Within G₀W₀@r2SCAN, SrAlGe (P-6m2) is found to have a narrowing of the bands at the Fermi level by G0W0 from r2SCAN of 2 %, an occupied bandwidth by G0W0 from r2SCAN of 6.40 eV and a quasiparticle weight Z at the Fermi level by G0W0 from r2SCAN of 0.703. the CsCuO (100) surface (Cmcm) was studied in r2SCAN+U, where its surface energy equals 0.25 J/m2. Sc6Co2Ru (Immm) was studied in r2SCAN (remark: the magnetic order is undecided), where its largest atomic moment equals 0.80 μB, its magnetisation equals 0.01 T, its size of the spin polarisation at Fermi level equals 18 % and its lead of parallel spins over the best other order equals 1 meV per magnetic atom. Mn2Fe3Al4 (I4/mmm) was studied in r2SCAN, where its volume equals 12.9 Å³/atom.